First-principles data

r2SCAN, harmonic predicts that Be4PdPt (F222, No. 22) (element: Be) has an RMS displacement of Be along one axis at 298 K (r2SCAN) of 0.089 Å.